DFT results

the reaction RhCl(PF3)2* → RhCl(PF3)* + PF3* on Rh(211) / harmonic transition-state theory on optB88-vdW//rev-vdW-DF2 (remark: the same calculation in rev-vdW-DF2 missed its lab check on barriers; it probably has a faster way to split; no saddle, as the path falls straight to the products) / log₁₀(k_−1/s⁻¹), reverse step, per site with θ = 1 for each reacting adsorbate, T = 300 °C: 6.0 / reactive sticking coefficient at 300 °C (log10): 0.0
reaction AlH(CH3)2* + CuCl* → AlH(CH3)2Cl* + Cu* on Al/Cu-terminated θ-CuAl2(101) / harmonic transition-state theory on RPBE//rev-vdW-DF2 (remark: a bond is so stretched that an adsorbate may be little more than its pieces; further bonds break past the saddle) / log₁₀(k_−1/s⁻¹), reverse step, per site with θ = 1 for each reacting adsorbate, T = 300 °C: 8.4
reaction Ru(tmm)(CO)3* + O* → Ru(CO)3* + CH2C(CH2)CH2O* on Ru(0001), tmm: trimethylenemethane / harmonic transition-state theory on r2SCAN+rVV10//rev-vdW-DF2 (remark: the same calculation in rev-vdW-DF2 missed its lab check on barriers; a ligand is bound by another atom than usual; DFT didn't follow the whole path) / log₁₀(k_−1/s⁻¹), reverse step, per site with θ = 1 for each reacting adsorbate, T = 300 °C: -2.7
the reaction Al(Me-amd)(C2H5)2* → Al(C2H5)2* + Me-amd* on Al-terminated NiAl(100), Me-amd: N,N'-dimethylacetamidinate / harmonic transition-state theory on r2SCAN+rVV10//rev-vdW-DF2 (remark: the same calculation in rev-vdW-DF2 missed its lab check on barriers) / log₁₀(k_−1/s⁻¹), reverse step, per site with θ = 1 for each reacting adsorbate, T = 300 °C: 6.2 / reactive sticking coefficient at 300 °C (log10): 0.0
Cl elimination from adsorbed SiH3Cl to adsorbed SiH3 on Si-terminated NiSi2(111) already carrying 9.5 Cl/nm², in-plane cell area 1.15 nm² / harmonic transition-state theory on RPBE//rev-vdW-DF2 (remark: the surface itself rearranges; the layer rearranges into a higher form than its reference, and a lower one may exist) / log₁₀(k_−1/s⁻¹), reverse step, per site with θ = 1 for each reacting adsorbate, T = 300 °C: -0.7 / log10 of the reactive sticking coefficient at 300 °C, neglecting site blocking by the layer: -42.3
breakup of surface-bound SiHBr2 into an adsorbed SiBr2 fragment and one hydrogen adatom on the scandium/silicon-terminated (010) face of ScSi (c the shortest axis, b the longest) / harmonic transition-state theory on optB88-vdW//rev-vdW-DF2 (remark: the same calculation in rev-vdW-DF2 missed its lab check on barriers; only an estimate, as no saddle converged) / log₁₀(k_−1/s⁻¹), reverse step, per site with θ = 1 for each reacting adsorbate, T = 300 °C: 9.2
surface reaction SiH4* → SiH3* + H* over CoSi(100) (Co/Si termination) at a Me-amd coverage of 3.2 per nm², 1.56 nm² cell, Me-amd: N,N'-dimethylacetamidinate / harmonic transition-state theory on rev-vdW-DF2 (remark: this method missed its lab check on clean surfaces' barriers; the layer rearranges into a lower form than its reference; the layer has a lower arrangement that the search missed) / log₁₀(k_−1/s⁻¹), reverse step, per site with θ = 1 for each reacting adsorbate, T = 300 °C: 8.0
SiH2F2* dissociation to SiH2F* and F* on NiSi(010) with mixed Ni/Si termination (indexed with b < a < c) / harmonic transition-state theory on rev-vdW-DF2 (remark: this method missed its lab check on barriers; a bond is so stretched that an adsorbate may be little more than its pieces) / log₁₀(k_−1/s⁻¹), reverse step, per site with θ = 1 for each reacting adsorbate, T = 300 °C: 2.1